| Compound | Space group | Functional | Energy of formation [eV per atom] |
|---|---|---|---|
| CdGaSbS | Pca21 | r²SCAN+rVV10 | -0.47 |
| Hg2BeTe3 | Cmc21 | r²SCAN+rVV10 | -0.25 |
| L21 Ni2TaAl | - | r²SCAN | -0.47 |
| Zr4Al2S | C2/m | r²SCAN | -0.83 |
| Ca23ZnSn4O32 | Cmmm | GGA-PBEsol | -2.75 |
| Sr3(BO3)As | P63/mmc | r²SCAN+rVV10 | -2.64 |
| Li3Rh2In3 | R3m | r²SCAN | -0.47 |
| BaTa6O16 | Cm | r²SCAN | -3.16 |